DFT results

crystal, case, method, remark, result
"W(110), with half a layer of O in threefold hollows (2×1)", "Cl atom (in ClMoO2; bonded to Mo) of reacted MoO2Cl2 (split into ClMoO2 (on W) and Cl (on W)), coverage 0.88 per nm²", RPBE ΔSCF on r²SCAN+rVV10 geometries, "its lab check passed, but had no case like this; other products may be lower", "Cl 2p3/2 BE (vs. EF, one-point calibration to experiment) 198.45 eV"
interstitially incorporated Zn in amorphous Ta3N5, "charge +2, mean over cells", r2SCAN meta-GGA, a learned potential made the glass, Q_Bader(Zn) at the saddle point of the migration path 1.09 e; M_tot at the migration TS 0.0 μ_B; nearest-neighbour distance of Zn at the migration saddle point 1.88 Å; E_strain of the glass (transition state of migration) 2.49 eV
bare Ru(10-10), "ordered monolayer of the phosphonic acid C12H27O3P (R-PO(OH)2 → RPO3H* + ½ H2, R = dodecyl)", optB88-vdW on rev-vdW-DF2 geometries, this kind of calculation missed its lab check, packing density with the lower energy per molecule (3.49 vs. 4.36) 4.36 molecules/nm²
interstitially incorporated Be in amorphous TaB2, "relaxed from the largest voids, mean over sites", PBEsol on r²SCAN geometries, not checked against measurements; a learned potential made the glass, solution energy relative to bulk Be -0.29 eV
"a-Si2N2O terminated by NH2 (1.7 nm⁻²), OH (3.4 nm⁻²) and NH (3.4 nm⁻²)", "Br atom (no bond to the surface; accepting 3 H bonds from N, accepting an H bond from O) of reacted HBr (split into Br (with no bond to the surface) and H (on N)), coverage 0.85 per nm²", PBEsol ΔSCF on r²SCAN+rVV10 geometries, "its lab check passed, but had no case like this; one small patch, and a learned potential made the glass; the surface is metastable, as it has a lower form; other products may be lower", "Br 3d5/2 BE (vs. E_vac of the adsorbate-free surface, one-point calibration to experiment) 72.49 eV"
"hydroxylated monoclinic HfO2(-111), with 2.3 terminal OH and 2.3 bridging OH per nm²", "band of the Hf-O stretch of OH bonded to Hf (3 modes per cell), 1.3 nm² cell", DFT (PBEsol), such values missed their lab check in r2SCAN+rVV10, intensity-weighted average harmonic wavenumber 512 1/cm
amorphous In-Ga-Zn-O (In:Ga:Zn = 5:1:6), "Zn atom (bonded to 5 O; 2.40 Å from the defect) at an O vacancy (charge +2; the missing O was bonded to 2 In and 2 Zn; nearest metals Zn at 2.1 Å, In at 2.2 Å, In at 2.3 Å, Zn at 2.4 Å and Zn at 3.2 Å)", r2SCAN meta-GGA, "not checked against measurements; a learned potential made the glass; without the cell's charged background, about 0.2 eV higher per unit of positive charge; with the core hole its sign may differ", initial-state zinc 1s core-electron binding energy minus its mean value in the film without defects 0.27 eV; initial-state Zn 1s core-level binding energy shift relative to the same atom in the defect-free structure 0.13 eV
"conversion of adsorbed Si2H6 to 2 SiH3 adsorbates on the (210) surface of HfSi (Si-terminated, axis order b < c < a)", -, optB88-vdW//rev-vdW-DF2, the same calculation in rev-vdW-DF2 missed its lab check; an adsorbate has partly split, activation energy from the adsorbed reactant 0.57 eV
"indium zinc oxide (amorphous, 2 In per 1 Zn)", "O atom (bonded to 2 In and 2 Zn; 3.31 Å from the defect) at interstitial H (charge -1; as a hydroxyl; nearest metals Zn at 2.4 Å, In at 2.5 Å, Zn at 2.6 Å, In at 2.8 Å and In at 3.1 Å)", LAK on r²SCAN geometries, "such values missed their lab check; a learned potential made the glass; metals trap two of the electrons, and in HSE06 such forms are almost never as stable as charge +1; includes a lasting rearrangement of the glass", nuclear quadrupole coupling constant C_Q of ¹⁷O 2.09 MHz
aqueous cleavage of the Sn-O bond of Sn(CH3)(OH)2-OSn(OH)2CH3 (a cluster model of a tin-oxo resist) by water (helped by NH3), "3 further explicit waters, etchant at 1 mol/L, hydrolysis", B3LYP-D4/C-PCM, "this method missed its lab check; the metal has fewer neighbors than in many solids, so may react far more easily than its film; the metal may hold too few waters; ωB97M-V's barriers on metals are below measured ones; forms with a further bridge, which can be much lower, were left out", free energy rise between the two structures that determine the ωB97M-V barrier (25 °C) 38.8 kJ/mol
polar orthorhombic (Pca21) Hf0.25Zr0.75O2 with Sc on 12.5% of the cation sites and compensating vacancies on 3.12% of the O sites, "stress-free, one quasi-random Zr21Hf7Sc4O62 cell", HSE06 hybrid DFT, the polar phase is strongly distorted, "mean static k value at fixed strain 27.3; static dielectric constant for E ∥ a (long axis), clamped cell 20.3; static dielectric tensor component ε22 at constant strain 25.5; static dielectric constant parallel to the polarization axis c at constant strain 36.1"
IrCl(CO)3 on the Al/Ir-terminated (110) surface of IrAl at an initial CH3 coverage of 5.9 nm⁻², 1.02 nm² cell, rev-vdW-DF2, this method missed its lab check on clean surfaces; an adsorbed state may be short-lived; it may split as it lands, coverage-induced change in adsorption energy from the clean surface (positive if weaker) 0.43 eV